DFT results

[transition-state theory on r2SCAN+rVV10] clean Ru(0001), reaction Ru(acac)3 → Ru(acac)2* + acac* (Ru(acac)3 = tris(acetylacetonato)ruthenium) at a full inhibitor layer of (dimethylamino)trimethylsilane (bound by SiMe3(NMe2) → SiC5H14N* + ½ H2; 1.9 per nm²), less one molecule per cell,, 1.57 nm² cell, gas at 10 Pa (remark: not checked against measurements; with estimated vibrations): Arrhenius activation energy of the surface reaction starting from the adsorbed state at 250 °C = 0.54 eV, log10 of the first-order pre-exponential factor for reaction of the adsorbed species in s⁻¹ at 250 °C = 13.1, log10 of the rate constant from the adsorbed state in s⁻¹ at 250 °C = 7.9, log10 of the backward rate constant (s⁻¹) at 250 °C = -0.5, log10 of the forward rate per site in s⁻¹ at 250 °C, ignoring the reverse reaction = 2.8
[transition-state theory on r2SCAN+rVV10] amorphous WO3 with 4.1 OH/nm² (model of the native oxide on W), reaction C2H5O* + H2O → EtOH + OH* at a full inhibitor layer of ethanol (bound by EtOH + OH* → C2H5O* + H2O; 3.4 per nm²), 1.46 nm² cell, gas at 10 Pa (remark: this method missed its lab check on layers' densities and losses; a lower path may exist; one patch of a glass that a learned potential made): Arrhenius activation energy of the surface reaction starting from the adsorbed state at 250 °C = 1.40 eV, log10 of the first-order pre-exponential factor for reaction of the adsorbed species in s⁻¹ at 250 °C = 15.1, log10 of the rate constant from the adsorbed state in s⁻¹ at 250 °C = 1.6, log10 of the backward rate constant (s⁻¹) at 250 °C = 9.8, log10 γ (γ = reaction probability per collision) at 250 °C = -9.9